Calculated properties

bare TiN(100) slab, reaction hexyne → C6H10* (in which its C bonds to the surface's N; hexyne = 3-hexyne), 1.16 nm² supercell, gas pressure 10 Pa | transition-state theory on rev-vdW-DF2//r2SCAN+rVV10 (remark: this method missed its lab check on sticking probabilities; the product can fall back, so it assumes a further step that takes 1 s; with estimated vibrations) | log₁₀ of the net reaction rate per surface site (s⁻¹) at 150 °C, side reactions ignored -4.6 | log₁₀ of the net reaction rate per surface site (s⁻¹) at 250 °C, side reactions ignored -6.3 | log₁₀ of the net reaction rate per surface site (s⁻¹) at 350 °C, side reactions ignored -7.4 | log₁₀ of the net reaction rate per surface site (s⁻¹) at 450 °C, side reactions ignored -8.1
amorphous SiO2 with one OH group to six Si (modelled as Si36O75H6), one N2 molecule, at one cell's lowest site, centred 3.17 Å from the nearest atom of the undisturbed glass, closest contact N to O 3.05 Å | r2SCAN+rVV10 (remark: not checked against measurements; the glass is a bond-switching model) | energy of solution from the gas phase (negative if energetically favourable) -0.30 eV | change in zero-point energy on dissolution 0.03 eV
the gas-phase dissociative electron attachment e⁻ + CuCp(C2H4) → Cu(C2H4)⁻ (as loosely held pieces) + Cp | B2GP-PLYP-D3(BJ)//ωB97X-D3(BJ) (remark: not checked against measurements) | thermochemical threshold at 0 K 3.08 eV
gallium zinc oxide (amorphous, 1 Ga per 5 Zn), O atom (neighbours Zn at 1.92 Å (which has 3 O), Zn at 1.94 Å (4 O), Zn at 1.97 Å (4 O), Zn at 2.04 Å (5 O); 2.49 Å from the defect) at interstitial H (charge 0; as H on metal; nearest metals Zn at 1.8 Å, Zn at 1.8 Å, Zn at 2.6 Å, Zn at 2.7 Å and Zn at 3.1 Å) | r²SCAN (remark: a learned potential made the glass; the structure isn't a minimum in HSE06; this form is never the stable one in HSE06) | l = 0 component of the spin population in the atom's PAW augmentation sphere 0.002 electrons | np↑ − np↓ within the atomic PAW sphere 0.132 electrons
fluorine–silicon neutral-atom pair in isolation, zero of energy at infinitely separated atoms, lowest electronic state obtained | scalar-relativistic CCSD(T) (remark: not checked against measurements) | interatomic potential at 0.8 Å 73.62 eV | interatomic potential at 0.9 Å 38.33 eV | interatomic potential at 1 Å 18.03 eV | interatomic potential at 1.1 Å 6.545 eV | interatomic potential at 1.2 Å 0.153 eV | interatomic potential at 1.3 Å -3.294 eV
monoclinic β-Ga2O3 (C2/m) with 4.17% of the Ga atoms replaced by Hf (1.6×10²¹ cm⁻³), periodic neutral impurity centers of C1h symmetry, 6 O in the first coordination shell, pristine r2SCAN lattice vectors, non-SOC calculation | TASK on r2SCAN geometries (remark: not checked against measurements) | root-mean-square matrix element for electron scattering by dopants, multiplied by the cell volume, at wavevector transfer 0.67 Å⁻¹ and 1.21 eV from the band edge 7 eV Å³
InGaZnO4 with an amorphous structure, O atom (bonded to 2 In and 1 Zn at 1.98 to 2.14 Å), sample 1, generated by quenching, no defect introduced | HSE06 on r2SCAN geometries (remark: such values missed their lab check; a learned potential made the glass) | C_Q (e²qQ/h) of ¹⁷O 3.87 MHz
free-standing (0001) film of 4 cation layers cut from hexagonal (P-3m1) La2O3, orientation referred to a 3.9 Å × 3.9 Å × 6.1 Å cell, 2×2 periodic cell, after adsorption of 5 H2O per 53 Å² on each face | one-shot HSE06 on r2SCAN+rVV10 orbitals and geometries (remark: not checked against measurements; the film left that phase as it relaxed, and what it became depends on the search; the phase may yet survive in DFT; sensitive to the arrangement of H; the k-mesh can miss a band edge) | ionisation energy (mean of both faces) 6.04 eV | Eea averaged over the two sides 0.94 eV | computed bandgap energy (counting any surface states) 5.1 eV
the gas-phase reaction BH2I → BHI + H | a collision-limit estimate on ωB97M-V//PBE0-D3(BJ) (remark: not checked against measurements) | log10 of an upper bound on the high-pressure rate constant in s⁻¹ at 200 °C -31.5 | log10 of an upper bound on the high-pressure rate constant in s⁻¹ at 300 °C -23.1 | log10 of an upper bound on the high-pressure rate constant in s⁻¹ at 400 °C -17.1
hydroxylated monoclinic HfO2(-111) surface (2.3 terminal OH/nm², 2.3 bridging OH/nm²), adsorbed product of the step O-H* + TaCl5 → O-TaCl4* + HCl, surface concentration Γ = 0.76 nm⁻² | r2SCAN on r2SCAN+rVV10 geometries (remark: the product may have lower forms) | ΔVL on adsorption with respect to the adsorbate-free substrate 0.76 eV
aqueous-phase scission of the silicon–germanium bond in SiF3-GeH3 (a molecular model for SiGe) by the HF2⁻ ion, 3 extra explicit H2O, [etchant] = 1 M, associative pathway | LC-ωPBE-D3(BJ)/SMD//B3LYP-D4 (remark: this method missed its lab check; a structure keeps a stray imaginary mode) | Gibbs free energy of the product complex relative to the separated reactants at 25 °C -130.7 kJ/mol
GaN:Ge (P6₃mc) with [Ge] = 9.2×10²⁰ cm⁻³ (2.08% of Ga sites), regularly spaced neutral dopants, constrained to the pristine r2SCAN cell, no SO coupling | r²SCAN (remark: the same calculation in HSE06 missed its lab check) | rigid-band blue shift of the absorption edge of the undoped host at the same electron density 1.330 eV | m*_opt (undoped host, rigid bands, same electron concentration) 0.420 mₑ | ħω_p (unscreened, undoped host in the RBA, equal electron density) 1.73 eV
As replacing Si at the coincidence-lattice interface between Ti(0001) and Si-terminated CoSi2(111), energetically most stable site, one solute per 0.86 nm², matched 7:12 in surface cells, 10.9° rotated, Ti at -2.2% and -2.2% strain | r²SCAN (remark: an idealized interface, with no sites tried inside the Ti; the partner has distorted; the host has moments that may be an artifact; the interface was relaxed in a higher electronic state) | shortest As-Co distance from the solute 2.29 Å | shortest As-Ti distance from the solute 2.58 Å | shortest As-Si distance from the solute 2.73 Å | Voronoi volume VV of solute As 13.8 Å3
first intermediate (IM1) of the aqueous Ge(OH)3-OGeH3 + HF reaction (Ge–O cleavage, GeO2 cluster model), 3 further explicit waters, etchant at 1 mol/L, associative path; at this point: adduct | ωB97M-V/SMD//B3LYP-D4 | bond order (Wiberg) of the Ge–O linkage to the departing fragment 0.57 | intrinsic atomic orbital (IAO) charge on the Ge center 1.76 e | intrinsic atomic orbital (IAO) charge of the departing oxygen -0.89 e | Ge-F WBO (newly formed bond) 0.46
W(CH3)3(CH)* → W(CH3)2(CH)* + CH3* on W(110) | harmonic transition-state theory on RPBE//rev-vdW-DF2 | log10(kf/s⁻¹) at 200 °C 10.7 | log10(kf/s⁻¹) at 300 °C 11.1 | log10(kf/s⁻¹) at 400 °C 11.4 | log10 kb (s⁻¹ per site, unit coverages) at 300 °C 4.0
C at the Σ13 (510)[001] symmetric tilt grain boundary in fcc Cu, one solute atom per 0.98 nm² | RPBE (remark: only its sign in r2SCAN was checked against measurements) | Rice-Wang change in work of separation per solute atom, solute left in its as-cleaved position (negative if embrittling) -0.11 eV